Simulation summary

* Mn3Si (space group Fm-3m): GGA-PBEsol (remark: doubtful) density of states N(E) averaged over approximately EF ± 0.4 eV 0.957 states/eV per atom, spin polarization near the Fermi level 64.64 %, largest on-site spin moment 2.195 μB; vs lab value: ordered moment = 0.2 μB (Heusler type, for Mn, Mn II site, approximate)
* MgPdCuO4 (space group Imma): HISS calculated widest DOS gap near the Fermi level EF 2.793 eV, calculated energy gap between occupied and unoccupied states 2.793 eV, largest on-site spin moment 0.783 μB
* Pd6Cu5Ge (space group Immm, No. 71), neutral palladium-on-copper antisite (next to 6 Cu and 8 Pd), 24-atom simulation cell: r²SCAN density of states N(E) averaged over approximately EF ± 0.4 eV 0.315 states/eV per atom
* AgCd2InSe4 (space group I-42m, No. 121), gallium at the indium position, site fraction 1/4: revPBE0 calculated widest DOS gap near the Fermi level EF 1.922 eV, calculated energy gap between occupied and unoccupied states 1.922 eV
* Y2Pd2Al (space group P4/mbm, No. 127): SevenNet-0 (machine-learned potential) (remark: without LO-TO splitting) highest Γ-point phonon frequency 186 cm^-1
* ZnSb2 (001) (space group P21/c, No. 14), t_film = 8.6 Å: r²SCAN calculated Eg 0.93 eV
* Ti2PtSi2 (space group P4/mbm, No. 127): PET-MAD-S 1.6 (machine-learned potential) V/N 14.8 Å3/atom
* WMo2O8 (space group P-3m1, No. 164), 2D sheet, 1 layer thick: r²SCAN+rVV10 cleavage energy 0.58 J m-2
* PdAuCu2In4Sn8 (space group C2/m): r²SCAN density of states N(E) averaged over approximately EF ± 0.4 eV 0.434 states/eV per atom, enthalpy of mixing ΔH_mix from the P2/m end members AuCuIn2Sn4 and PdCuIn2Sn4 -0.219 meV atom⁻¹
* Ga3AlP2Sb2 (space group Pmm2), Hg substituting for Ga (site 2 of 3), 8.33% Hg: HSE06 calculated widest DOS gap near the Fermi level EF 0.459 eV, calculated energy gap between occupied and unoccupied states 0.000 eV
* CdIn4Sb4Se (space group Cm, No. 8), neutral antimony-on-indium antisite (site 4 of 4), 30-site supercell, all Δμ = 0 relative to the elemental phases: r²SCAN (remark: doubtful: it includes the strain energy of another functional's geometry) formation energy 1.86 eV
* Rb2InBiI6 (space group R3, No. 146): HSE06 calculated widest DOS gap near the Fermi level EF 1.791 eV, calculated energy gap between occupied and unoccupied states 1.791 eV